* GaCuPdCa (11-20) (space group R3m, #160), 12.8 Å thick film: GGA-PBEsol work function 3.93 eV